First-principles data

| crystal | theory | remark | zone-center LO phonon frequency [cm^-1] |
|---|---|---|---|
| T′-phase neodymium cuprate | HSE06+D3 | the highest of several in any direction | 636 |